{"compound": "Sc2CuSb4", "space_group": "No. 115", "method": "DFT (r2SCAN)", "shear elastic modulus [GPa]": 31.6, "elastic modulus (E) [GPa]": 83.1, "Poisson coefficient": 0.32, "density ρ [g/cm^3]": 6.57, "bulk modulus of elasticity [GPa]": 74.7, "universal elastic anisotropy index": 0.40}
{"compound": "PtBi2S", "space_group": "No. 166", "method": "DFT (r2SCAN)", "wavelength of the dip in reflectivity [nm]": 740, "reflectance at the dip minimum [%]": 57}